DFT results

| Crystal | Symmetry | Case | Functional | Remark | Result |
|---|---|---|---|---|---|
| RhSn2 | I4/mcm | -2% biaxial strain in the (110) plane | MACE-MPA-0 (machine-learned potential) | - | E(ε) − E(0) 11.34 meV per atom; direction-averaged in-plane stress σip (positive for tension) -4.720 GPa |
| BaSrSe2O8 | P-3m1, trigonal | - | SevenNet-0 (machine-learned potential) | - | incompressibility 43 GPa |
| CoPtAs | F-43m | - | WC | - | formation energy -0.1 eV/atom |
| Co3PdNi4 | C2/m, monoclinic | +2% isotropic strain within the (100) plane | r²SCAN | - | net spin moment 1.1 μB/atom |
| Pb3MgS4 | P4/mmm, tetragonal | +3% isotropic strain within the (001) plane | HSE | - | out-of-plane strain ε⊥ for the (001) orientation -0.946 % |
| C18H10Cl2 | P-1, triclinic | at a pressure of 6 GPa | rVV10 | doubtful: the cell isn't fully relaxed; without LO-TO splitting | ω_max(Γ) 3169 cm⁻¹ |
| MnRhNiZn | Pmmm, orthorhombic | - | LDA | - | density of electronic states g(E) within roughly 0.2 eV on either side of the Fermi level 0.470 states/eV per atom; spin polarisation near the Fermi level 55.05 %; largest local spin magnetic moment μ_spin 3.289 Bohr magnetons; spin-orbit-induced magnetic anisotropy energy (positive for an easy axis) -0.016 meV per atom; magneto-crystalline anisotropy energy (MAE) per volume (positive values favour an easy axis) -0.219 MJ/m³; μ_orb of the most magnetic element 0.018 Bohr magnetons |
| CaCrRh2 | P4/mmm, tetragonal | at a pressure of 6 GPa | LDA | - | calculated VBM–CBM gap 0.0 eV |